Computed values

Crystal  System  Theory  Remark  Initial-state part of the I 3d5/2 shift (relative to I bonded to Si in gaseous SiH2I2) [eV]
hydroxylated hexagonal La2O3(0001), with 10.0 OH per nm²  I atom (in H2ISi; bonded to Si) of reacted SiH2I2 (split into H2ISi (on O) and I (on La)), coverage 0.83 per nm²  r2SCAN ΔSCF on r2SCAN+rVV10 geometries  not checked against measurements; one of several forms of this termination; the surface is metastable, as it has a lower form; other products may be lower  -1.78